DFT results

formula; symmetry; theory; result
K2AgAsO4; I-4; r2SCAN; "avg. Bader vol. (K) 19.5 Å³; avg. Bader vol. (Ag) 21.6 Å³; avg. Bader vol. (As) 8.1 Å³; avg. Bader vol. (O) 16.5 Å³"
Ba4Sn2F; I4/mmm; r2SCAN; electronic density of states N(E_F) with SO coupling 0.57 per eV per atom
Sr2AlRhO6; Fm-3m; r2SCAN; "reflectance at 450 nm 9 %; reflectance at 550 nm 10 %; reflectance at 633 nm 15 %; reflectance at 650 nm 15 %"
DyAsS; Pnma; r2SCAN; "interband ε_2 at 3 eV 7.1; interband ε_2 at 5 eV 9.9"
C4H11AuBIN2; P-1; r2SCAN+rVV10; "44 component of the elastic stiffness tensor in Voigt notation 7.8 GPa; 55 component of the elastic stiffness tensor in Voigt notation 6.5 GPa; 66 component of the elastic stiffness tensor in Voigt notation 6.0 GPa; 14 component of the elastic stiffness tensor in Voigt notation -0.6 GPa; 15 component of the elastic stiffness tensor in Voigt notation -1.3 GPa; 16 component of the elastic stiffness tensor in Voigt notation -1.4 GPa"
beta-Co2As2O7; -; r2SCAN+U; "T_N 25 K; mean-field estimate of the ordering temperature 37 K; θ_CW -39 K; spin wave (SW) bandwidth W_SW 6.4 meV; maximum magnon propagation speed 2.7 km s⁻¹; minimum spin-wave velocity 1.8 km s⁻¹"
Pd3Cu2Au3; Immm; r2SCAN; E_form -0.14 eV atom⁻¹
ScTiB4; Immm; r2SCAN; "real part of the relative permittivity at 633 nm 9.2; imaginary dielectric function ε_2(633 nm) 17"